Computed values

Q: What does ωB97X-D3(BJ) give for the gas-phase protolysis Ru(EtCp)(dmpd) + HCOOH → Ru(HCOO)(dmpd) + EtCpH (EtCpH: 1-ethylcyclopentadiene, dmpd: 2,4-dimethylpentadienyl)?
A: The internuclear separation of the reacting Ru–C bond in the first reactant is 2.18 Å, the BO_Mayer(Ru–C) of the reacting bond in reactant 1 is 2.23, the Hirshfeld stockholder charge of the first reactant's ruthenium atom is 0.34 e, the r(H-O) for the reacting bond of reactant 2 is 0.97 Å and the BO_Mayer(H–O) of the reacting bond in reactant 2 is 0.95.